First-principles data

rock-salt CaTe in Fm-3m, at 1.5 GPa by RPA@r²SCAN -> enthalpy relative to the NiAs-type phase -42.91 meV atom⁻¹